Task: estimate the hybrid DFT (HSE06) result for hexagonal MgPtGa in P63/mmc (remark: doubtful: it includes the strain energy of another functional's geometry).
Answer: relative energy vs. the I4mm polymorph -56.33 meV per atom